Computed values

At the DFT (r2SCAN) level, pyroxene-type BiGaO₃ (010) shows a surface energy σ of 0.59 J/m2.
According to r2SCAN+rVV10, Fm-3m Au(100) on Fm-3m GeTe(100) has a closest atomic contact across the interface of 2.53 angstrom and an interface dipole barrier of 0.866 eV.
At the r2SCAN+rVV10 level, cobalt(0001) on rock salt-type niobium nitride (001) shows a work of separation W_sep of 2.60 J/m2, a min(W_sep, 2γ_metal) of 2.60 J/m2, a wetting angle of 88.9 degrees and an interface distance d_int of 2.24 angstrom.
At the r2SCAN+rVV10 level, the platinum tetrafluoride (010)/barium sulfide (100) interface shows a work of separation W_sep of 2.09 J/m2, a closest atomic contact across the interface of 2.41 angstrom and an interface dipole barrier of 5.27 eV.
At the r2SCAN+rVV10 level, the LiC(011)/barium telluride (100) interface shows a work of separation W_sep of 0.406 J/m2, a closest atomic contact across the interface of 2.90 angstrom and an interface dipole barrier of -0.549 eV.
According to r2SCAN+rVV10 with HSE06 band edges, Fm-3m CaF2(110) on I-42d CuGaSe2(110) has a VBM of CaF₂ relative to CuGaSe₂ of -5.16 eV and a CBM of CaF₂ relative to CuGaSe₂ of 2.97 eV.
At the r2SCAN+rVV10 level, the copper(100)/zinc indium selenide (100) interface (remark: this method failed a lab check: work of separation) shows a work of separation W_sep of 1.23 J/m2.
At the r2SCAN+rVV10 level, I4/mmm Tb2O2Te(102) on P63mc CdS(10-10) shows a work of separation W_sep of 0.802 J/m2, a closest atomic contact across the interface of 2.24 angstrom and an interface dipole barrier of -1.38 eV.
At the HSE06+SOC level, In0.25Ga0.75As0.25Sb0.75/In0.0625Ga0.9375As0.5Sb0.5 on GaSb(001) shows a CBM of In₀.₀₆₂₅Ga₀.₉₃₇₅As₀.₅Sb₀.₅ relative to In₀.₂₅Ga₀.₇₅As₀.₂₅Sb₀.₇₅ of -0.126 eV, a VBM of In₀.₂₅Ga₀.₇₅As₀.₂₅Sb₀.₇₅ relative to In₀.₀₆₂₅Ga₀.₉₃₇₅As₀.₅Sb₀.₅ of 0.0479 eV, a theoretical band gap Eg of In₀.₂₅Ga₀.₇₅As₀.₂₅Sb₀.₇₅ of 0.323 eV and a theoretical band gap Eg of In₀.₀₆₂₅Ga₀.₉₃₇₅As₀.₅Sb₀.₅ of 0.244 eV.
According to DFT (r2SCAN), MgGaAlTe4 [I-4] has a mass per unit volume of 4.57 g/cc, a ΔE vs. competing phases of 1 meV atom⁻¹ and an energy of cohesion of 3.12 eV/atom.
At the r2SCAN+rVV10 level, Pm-3n Nb3Ge(100) on Pm-3m ZrRu(100) shows a work of separation W_sep of 4.72 J/m2, a closest atomic contact across the interface of 2.46 angstrom and a CPD of -0.349 eV.
At the r2SCAN with hybrid band edges level, the 4H-SiC–Hf₀.₅Ti₀.₅O₁.₇₁N₀.₁₉ interface (remark: a learned potential made the glass) shows a valence-edge offset (barrier for holes) of 1.44 eV.